First-principles data

When Bi substituting for Ir at the unstable stacking fault for 1/6[11-2] slip on (111) in cubic iridium (Ir) (Fm-3m) is calculated with DFT-r2SCAN (remark: not checked against measurements), the segregation energy (on the site nearest the fault plane, negative if bound) is -0.549 eV and the change in the fault energy per 1% of sites (estimated for a dilute random solution) is -31.2 mJ/m².